Simulation summary

Calculations on TiFe14Ga (space group Cmmm, orthorhombic) with r2SCAN+DMFT at 600 K with a fixed double counting yield a percentage of magnetic-ion-derived states at the poorer edge of the DMFT gap Eg, reported as 0 if Eg is zero or set by a wide band of 0.00 % and a site-averaged persistent magnetic moment μ_Fe in DMFT of 1.55 μB. Calculations on Ag2AlBO4 (space group I-4, tetragonal) with r²SCAN yield a total magnetic moment per atom of 0.00 Bohr magnetons per atom. With r²SCAN, we obtain for Bi5Ru2O12 (space group C2/m, monoclinic) a largest site-resolved magnetic moment of 1.24 μB, a magnetic polarization J of 0.00 T and an energy change from FM to the most stable non-FM ordering of -76 meV per magnetic atom. When AlN (P63mc) is measured, the density is 3.255 g/cm³ (hexagonal, 298 K) and the cohesive energy is 5.76 eV per atom (heats of formation). Calculations on wurtzite AlN (space group P63mc) with r²SCAN yield a crystallographic density Dx of 3.27 g/cm^3, an energy above the convex hull of competing phases of -1623 meV per atom and an energy of cohesion of 5.82 eV per atom. With r²SCAN, we obtain for SbO(PO4) (space group C2/c, monoclinic) a bulk modulus B of 101 GPa. With r²SCAN, we obtain for the (332) facet of Zr2Ga (space group I4/mcm, tetragonal) a work function of 3.97 eV. With PBEsol+DMFT at 600 K with a fixed double counting, paramagnetic, we obtain for D019 Co3Pt a band gap of the paramagnetic state from DMFT of 0.0 eV, a mass renormalisation factor within DMFT of 2.32, a DMFT Sommerfeld coefficient per mole of formula units of 75.3 mJ/(mol K²), a largest single-axis instantaneous local moment from dynamical mean-field theory of 1.69 μB and a maximum single-axis long-lived local moment of the paramagnetic phase from DMFT of 0.95 μB. Calculations on CeNbO4 (space group I4_1/a, tetragonal) with r²SCAN yield a critical tensile strain εc at peak stress of 20 % and a σ_ideal (tension ∥ c) of 13.2 GPa. Experiment gives SrIn2O4 (Pnma) a band gap of 3.6 eV (tunnel structure). With HSE06, we obtain for SrIn2O4 (space group Pnma) a calculated Eg of 3.53 eV. With r²SCAN, we obtain for Co2C (space group Pnnm, orthorhombic) a total magnetic moment per atom of 0.00 Bohr magnetons per atom. With diffusion Monte Carlo on cohesion (with LDA's fixed nodes), we obtain for K2S3O6 (space group Pnma) an atomisation energy per atom calculated with diffusion QMC of 3.99 eV per atom. With PBEsol, we obtain for TaVC (space group P3m1, trigonal) a shear modulus G of 120 GPa and an elastic modulus (E) of 310 GPa.